With r2SCAN meta-GGA, we obtain for a C substitutional in diamond cubic elemental silicon (in the q = 0 charge state) (remark: such values missed their lab check; one k-point can split like atoms by about 0.3 eV; the frozen core may make Si's shifts 10 to 20% too large) an initial-state Si 2p core-level binding-energy shift relative to the perfect crystal, averaged over 4 atoms 2.0 Å from the defect center of 0.63 eV, an initial-state Si 2p core-level binding-energy shift relative to the perfect crystal, averaged over 11 atoms 3.7 Å from the defect center of 0.04 eV and an initial-state Si 2p core-level binding-energy shift relative to the perfect crystal, averaged over 4 atoms 4.5 Å from the defect center of -0.05 eV.

With r2SCAN ΔSCF on HSE06 geometries, we obtain for a Zn atom (bonded to 4 O at 1.92 to 2.15 Å; 6.9 Å into the amorphous InGaZn4O7 from the interface) in a stack of amorphous Al2O3 on amorphous InGaZn4O7 (remark: atoms' shifts narrowly missed their lab check; one small model of the interface) a Zn 2p XPS peak shift towards higher binding energy from the average position inside the amorphous InGaZn₄O₇ of -0.29 eV.

With rev-vdW-DF2, we obtain for the reaction Me-amd* + CH3OH* → HMe-amd* + CH3O* on Ru(0001) (HMe-amd: N,N'-dimethylacetamidine, Me-amd: N,N'-dimethylacetamidinate) an oxygen-hydrogen distance in the activated complex (bond being broken) of 1.19 Å, a d(N–H) at the transition state for the incipient bond of 1.31 Å, a magnitude of the imaginary vibrational wavenumber at the saddle point, slab kept rigid of 755 cm^-1, a q_Bader(ads) at the TS of -0.65 e and a zero-point energy correction to the forward activation energy of -0.12 eV.

Calculations on SiGe:In (F-43m, N_In = 2.2×10²⁰ cm⁻³, 0.926% of Si sites) (ordered alloy, neutral dopants in a periodic supercell, undoped r2SCAN lattice parameters, without SOC) with r2SCAN meta-GGA (remark: the same calculation in HSE06 missed its lab check) yield a calculated doped-minus-undoped band gap difference using the host-like band edges of -0.047 eV.

Calculations on the gas-phase reaction BMe2(OiPr) → BHMe2 + Me2CO with PBE0-D3(BJ) (remark: not checked against measurements) yield a one-step enthalpy of the transition state relative to the reactants at 298 K of 200.5 kJ/mol and a one-step entropy change on activation at 298 K and 1 bar of -6 J/(mol K).

With r2SCAN-D4//ωB97X-D3(BJ), we obtain for gaseous W(CO)2(N2)⁻ (doublet, anion of: dicarbonyl(dinitrogen)tungsten) an electronic spin-state splitting E_quartet − E_doublet of 0.55 eV.

With r2SCAN+rVV10 on rescaled r2SCAN geometries, we obtain for an interstitial B atom in molybdenum (Im3̄m) (B₂H₆/H₂ atmosphere at 1 bar per gas, in the absence of compound formation) (remark: the same calculation in r2SCAN missed its lab check on heats of solution) a log10 of the boron solubility (atoms per host atom) at 100 °C of -16.2 and a log10 of the boron solubility (atoms per host atom) at 400 °C of -6.5.

With r2SCAN meta-GGA, we obtain for Ag migration along the Σ5 (310)[001] symmetric tilt grain boundary in fcc Cu (remark: this method missed its lab check) a segregation energy relative to the most stable site in bulk Cu (negative = favourable) of -0.79 eV.

With RPBE on r2SCAN+rVV10 geometries, we obtain for one Ru atom on substrate-free graphene with a hexagonal six-atom vacancy whose 6 undercoordinated edge atoms are exchanged for O (remark: the same calculation in r2SCAN+rVV10 missed its lab check) a −ΔE_ads at the most stable site, relative to the free atom of 1.00 eV and an energy at the most stable site relative to an adatom on the pristine sheet of -0.08 eV.

Calculations on the reaction SiI2* → SiI* + I* on Si-terminated C49-TiSi2(021) (axes a < c < b) with r2SCAN+rVV10//rev-vdW-DF2 (remark: not checked against measurements; an adsorbate has partly split) yield an energy of reaction with all species adsorbed separately of -1.04 eV.

With transition-state theory on r2SCAN+rVV10, we obtain for one Kr atom in Si₃₆O₇₅H₆ model of amorphous SiO₂ with a 1:6 OH-to-Si ratio (at the bottleneck of one simulation cell, within a ring of 12 Si and 12 O, centered 2.28 Å from the nearest atom of the unperturbed glass, shortest contact Kr···O 2.83 Å) (remark: not checked against measurements; the glass is a bond-switching model; uncertain by an order of magnitude or more; a real film may be far more permeable) a log₁₀ gas permeability in mol·m/(m²·s·Pa), that cell, dilute limit, 200 °C of -21.2 and a log₁₀ gas permeability in mol·m/(m²·s·Pa), that cell, dilute limit, 400 °C of -19.1.

With ωB97X-D3(BJ), we obtain for the transition state of the gas-phase abstraction TaI5 + CH3 → TaI4 + CH3I (doublet path) a magnitude of ν_imag of 266 cm^-1, a Hirshfeld charge of the first reactant fragment of -0.01 e and an α minus β electron population on the first reactant's atoms of 0.26.

Calculations on the gas-phase reaction CH3C(O)OH + cyclo[CH2SiH2CH2SiH2] → CH3SiH2CH2SiH2OC(CH3)O (second reactant: a molecular model of a carbosilane ring of two Si; surface modeled: a low-k organosilicate) with ωB97X-D3(BJ) yield a ΔS‡ (298 K, 1 bar, singlet path, vs. separated reactants) of -180.1 J/(mol K) and a zero-point energy correction to the activation enthalpy from separated reactants (singlet pathway) of -2.8 kJ/mol.

Calculations on S at the coincidence interface of Ir(111) with bcc Ta(110) (one solute atom per 0.77 nm², matched at 6:5 surface cells, rotated by 19.5°, Ta strained by 0.8% and -1.3%) with DFT (PBEsol) (remark: the same calculation in r2SCAN missed its lab check; an idealized interface, with no sites tried inside the Ta; the conductor would break within itself first) yield a Rice-Wang ΔW_sep per solute, solute retained on the cleaved Ir surface (< 0 embrittling) of -3.26 eV.

With r2SCAN meta-GGA, we obtain for InAs:S (F-43m, N_S = 6.6×10²⁰ cm⁻³, 3.7% of As sites) (uncharged dopants in a regular array, lattice held at its r2SCAN+rVV10 size and shape before doping, -43m symmetry at the dopant) (remark: not checked against measurements) an average distance from S to its nearest neighbors of 2.658 Å, a magnitude of the S off-centring from the lattice site of 0.00 Å and an average distance from the original host atom to its nearest neighbors before substitution of 2.634 Å.

Calculations on Ga₀.₇₅Sc₀.₂₅N (wurtzite), In content 4.17% of cation sites (fully relaxed, single Ga₃₄Sc₁₂In₂N₄₈ SQS) with r2SCAN meta-GGA (remark: the same calculation in HSE06 missed its lab check) yield a calculated band gap (counting any defect levels) of 2.66 eV.

Calculations on tellurium vacancy in free-standing single-layer 2H-WTe₂ with r2SCAN+rVV10 + spin-orbit coupling (remark: such values missed their lab check) yield a (+2/0) thermodynamic transition level above the valence band edge of -0.68 eV, a (+2/0) thermodynamic transition level below the conduction band edge of 1.54 eV, a (+2/0) charge transition level relative to the vacuum level of -5.27 eV, a (0/−1) thermodynamic transition level above the valence band edge of 0.91 eV, a (0/−1) thermodynamic transition level below the conduction band edge of -0.06 eV and a (0/-1) charge transition level relative to the vacuum level of -3.68 eV.

Calculations on (Zn, Ta)-codoped w-GaN with Zn on 16.7% and Ta on 8.33% of cation sites (fully relaxed, single Ga₃₆Zn₈Ta₄N₄₈ SQS) with r2SCAN+rVV10 (remark: not checked against measurements) yield a unit-cell dimension a of 3.214 Å and a lattice constant c of 5.204 Å.

Calculations on HfO₂ in the polar orthorhombic Pca2_1 structure with La replacing 12.5% and Ti replacing 6.25% of the cations, charge-balanced by vacancies on 3.12% of the O sites (fully relaxed, single Hf₂₆La₄Ti₂O₆₂ SQS) with r2SCAN+rVV10 (remark: the polar phase is strongly distorted) yield a mean Bader charge on La atoms of 2.15 e, a mean Bader charge on Hf atoms of 2.72 e, a mean Bader charge on Ti atoms of 2.33 e and a mean Bader charge on O atoms of -1.35 e.

Calculations on N on O's site in amorphous In-Ga-Zn oxide (In:Ga:Zn = 2:1:3) (at an O site originally bonded to Ga at 1.86 Å, Zn at 1.99 Å, Zn at 2.07 Å, In at 2.24 Å) with HSE06 hybrid DFT (remark: a learned potential made the glass; not checked against measurements, and a related check on crystals missed; a single hole may be bound too weakly; one site in one model) yield a (+1/0) thermodynamic transition level below the conduction band edge of 0.92 eV, a (0/−1) thermodynamic transition level below the conduction band edge of 1.51 eV, a (+1/0) thermodynamic transition level above the valence band edge of 1.32 eV and a (0/−1) thermodynamic transition level above the valence band edge of 0.73 eV.

With PBEsol + Landauer transport, we obtain for the hcp Ru(0001) / L10 TiAl(101) junction (stacking listed from the bottom, 4:2 coincidence supercell, up to 2.7% strain, close-packed rows aligned) (remark: the same calculation in r2SCAN missed its lab check on sharp joins of pure metals; an idealized interface; its magnetic state is unsure) a specific resistance for spin-up electrons of 2.01 fΩ m² and a spin-resolved specific resistance (spin down) of 2.01 fΩ m².

With PBEsol ΔSCF on r2SCAN+rVV10 geometries, we obtain for a Cl atom (in Cl3Zr; bonded to Zr) of reacted ZrCl4 (split into Cl3Zr (on Hf and O) and Cl (on Hf)) on hydroxylated (1̄11) surface of monoclinic HfO₂ with 2.3 terminal and 2.3 bridging OH groups per nm² (adsorbed at a surface density of 0.76 × 10¹⁴ per cm²) (remark: its lab check passed, but had no case like this; other products may be lower) a Cl 2p3/2 binding energy (referenced to the vacuum level of the adsorbate-free surface, calibrated to one measured line) of 203.37 eV.

With r2SCAN meta-GGA, we obtain for a single H substituting for one O in amorphous In–Ga oxide of composition In:Ga = 3:1 (remark: a learned potential made the glass; not checked against measurements; in r2SCAN it would probably ionise first at some sites) a site-to-site standard deviation of the minimum single-hop barrier from metal-bound H to a hydroxyl, q = +1 of 0.35 eV and a σ(Ea,min) over sites for a single metal-to-metal H hop, q = +1 of 0.56 eV.

With optB88-vdW//rev-vdW-DF2, we obtain for Al(N(CH₃)₂)(CH₃)(ads) on gamma-TiAl(110) (Al-terminated) (remark: the same calculation in rev-vdW-DF2 missed its lab check) a reaction energy to form it from solid aluminum and gaseous CH₄, NH₃ and H₂ of 0.25 eV.

With r2SCAN+rVV10, we obtain for layered hexagonal (held flat) AlN with Mg on 4.17% of the cation sites and Si on 4.17% of the cation sites (stress-free, one quasi-random Al44Mg2Si2N48 cell) an effective CN of Al of 4.7, an average bond length lav of Al of 1.945 Å, an effective CN of Mg of 4.9, an average bond length lav of Mg of 2.053 Å, an effective CN of Si of 4.6 and an average bond length lav of Si of 1.843 Å.

With CCSD(T)//ωB97X-D3(BJ), we obtain for the Al(NH₂)₂ + Cl⁺ + 2e⁻ channel in the electron ionization of gas-phase AlCl(NH₂)₂ (remark: not checked against measurements) a thermochemical reaction threshold ΔE(0 K) of 18.14 eV.

Calculations on a Cl atom (in ClHSi; bonded to Si) of reacted SiH2Cl2 (split into ClH2Si (on Co and Si) and Cl (on Co and Si)) on clean Si-Co-Si trilayer-terminated CoSi₂(111) (adsorbed at a surface density of 0.91 × 10¹⁴ per cm²) with PBEsol ΔSCF on r2SCAN+rVV10 geometries (remark: not checked against measurements; other products may be lower) yield a Cl 2p3/2 core-electron binding energy shift (ΔCEBE) relative to Cl bound to Si in an isolated SiH₂Cl₂ molecule once the adsorbate-free substrate's work function is added of -2.09 eV.

With PBEsol on r2SCAN+rVV10 geometries, we obtain for a shorted capacitor of polar (Pca21) HfO2 (001) between Ta-ended TaC(111) electrodes (8 cation planes thick, rock-salt TaC strained to fit the film, abrupt single-domain model, polarization counted from cubic fluorite) (remark: not checked against measurements) an out-of-plane electric field in the film (negative when opposite to the polarization) of 3.2 MV/cm.

With HSE06 on r2SCAN geometries, we obtain for an O atom (bonded to 2 In and 1 Ga; 2.86 Å from the defect) at an O vacancy (charge 0; the missing O was bonded to 2 In and 1 Ga; nearest metals In at 1.7 Å, Ga at 1.7 Å, In at 1.8 Å, Zn at 3.4 Å and In at 3.8 Å) in low-density a-InGaZnO₄ (ρ = 4.75 g/cm³) (remark: such values missed their lab check; a learned potential made the glass) an oxygen-17 quadrupolar coupling C_Q of 5.62 MHz.

With HSE06 on r2SCAN geometries, we obtain for a Zn atom (bonded to 5 O; to 4 O without the defect; 3.88 Å from the defect) at interstitial H (charge -1; as H on metal; nearest metals Zn at 1.6 Å, Zn at 1.9 Å, Zn at 2.6 Å, Zn at 2.8 Å and Zn at 2.9 Å) in amorphous In-Ga-Zn oxide (In:Ga:Zn = 1:1:4) (remark: such values missed their lab check; a learned potential made the glass; usually not the lowest form at this charge; includes a lasting rearrangement of the glass) a ⁶⁷Zn NQCC (C_Q) of -13.8 MHz.

With HSE06 (partly with r2SCAN force constants) + T-matrix and Boltzmann transport, we obtain for a F-on-N substitution in boron nitride (F4̄3m) (q = +1, 1 unpaired spin, defect density 1e20 cm⁻³, without phonon-carrier scattering) (remark: the same calculation in r2SCAN missed its lab check on dopants that give free carriers; the defect's scattering is probably a little low; leaves out scattering by the defect's spin or reorientation; from a small supercell, whose images affect the defect strongly; rough, as an atom is too loosely held to be harmonic; rough, as its distortion may be an artifact of one k-point) an average rate of phonon scattering by defects at 3 THz from bond-stiffness changes alone of 29 ns⁻¹, an average rate of phonon scattering by defects at 4 THz from bond-stiffness changes alone of 550 ns⁻¹, an average rate of phonon scattering by defects at 6 THz from bond-stiffness changes alone of 18 ns⁻¹, an average rate of phonon scattering by defects at 8 THz from bond-stiffness changes alone of 99 ns⁻¹, an average rate of phonon scattering by defects at 12 THz from bond-stiffness changes alone of 73 ns⁻¹ and an average rate of phonon scattering by defects at 16 THz from bond-stiffness changes alone of 120 ns⁻¹.

Calculations on the etch reaction LaF3(s) + H2O(g) → LaF2(OH)(g) + HF(g) of LaF₃(s) (P-3c1) with ωB97M-V//r2SCAN+rVV10 (remark: only r2SCAN+rVV10 has a lab check's verdict) yield a total reaction energy per atom removed of 5.41 eV.